Simulation summary

α-cristobalite SiO2(101) with a single-silanol density of 4.9 nm⁻², band of the Si-O stretch of OH bonded to Si (mixed with the motion of the slab's own bonds; bend of OH bonded to Si; 2 modes per cell) at the reacting site before the step O-SiMe3* + ZnEt2 → O-ZnEt* + SiMe3Et (earlier: SiMe3(NMe2) binds at O-H and loses NMe2 as HNMe2), supercell cross-section 1.6 nm² by PBEsol (remark: not checked against measurements; rough, from few k-points) → total in-plane IR intensity per cell (both components added) 170 km/mol